crystal & space group & theory & remark & result \\
\hline
Cu11CoIn4S16 & P-4 & r²SCAN+rVV10 & - & maximum local moment m_max 2.19 Bohr magnetons; μ_0M 0.00 T; modulus of the electron spin polarization P(E_F) 0.00 %; E(lowest non-FM order) − E(FM) -9 meV per magnetic atom \\
V2BrClF4 & P21/m & r²SCAN+U+rVV10 & - & maximum local moment m_max 1.53 Bohr magnetons; μ_0M 0.00 T; E(lowest non-FM order) − E(FM) -11 meV per magnetic atom \\
TiRu2O6 & P2_12_12 & r2SCAN meta-GGA & - & maximum local moment m_max 0.93 Bohr magnetons; μ_0M 0.00 T; E(lowest non-FM order) − E(FM) -82 meV per magnetic atom \\
Fe9Ga2Ge3Te8 & P-6m2 & r2SCAN meta-GGA & the magnetic order is undecided & maximum local moment m_max 2.81 Bohr magnetons; μ_0M 0.50 T; modulus of the electron spin polarization P(E_F) 29 %; E(lowest non-FM order) − E(FM) 0.0 meV per magnetic atom \\
BaMoO2F & P4/mmm & r²SCAN+U & - & maximum local moment m_max 1.64 Bohr magnetons; μ_0M 0.00 T; E(lowest non-FM order) − E(FM) -224 meV per magnetic atom \\
Fe2MnGa & Fm-3m & OFR2 & - & maximum local moment m_max 2.19 Bohr magnetons; μ_0M 0.00 T; modulus of the electron spin polarization P(E_F) 0.00 %; E(lowest non-FM order) − E(FM) -26 meV per magnetic atom \\
Ho3Tm & P-6m2 & r2SCAN meta-GGA & 4f moments left out & maximum local moment m_max 0.30 Bohr magnetons; μ_0M 0.00 T; modulus of the electron spin polarization P(E_F) 0.00 % \\
SrV4O9 & P4/n & r²SCAN+U & the magnetic order is undecided & maximum local moment m_max 0.70 Bohr magnetons; μ_0M 0.00 T; E(lowest non-FM order) − E(FM) -3 meV per magnetic atom \\